Computed values

Within DFT (PBE), Nb3Ta3As2P4 (Cm, #8) (-2% equibiaxial strain in (001)) is found to have a maximum first-shell bond length around phosphorus of 2.567 Å and an out-of-plane strain ε⊥ for the (001) orientation of 1.822 %. GaNaK2P2 (Ibam, #72) (uniaxially strained by -3% along [010]) was studied in DFT (PBE), where its maximum first-shell bond length around phosphorus equals 2.475 Å and its average transverse strain equals 0.990 %. In2TeP (Imma, #74) (at 8 GPa) was studied in r2SCAN+D3(BJ), where its maximum first-shell bond length around phosphorus equals 2.652 Å and its relative volume change equals -15.16 %. Within DFT (PBE), AlGaInP3 (Cm, #8) (uniaxially strained by -3% along [010]) is found to have a maximum first-shell bond length around phosphorus of 2.572 Å and an average transverse strain of 0.716 %.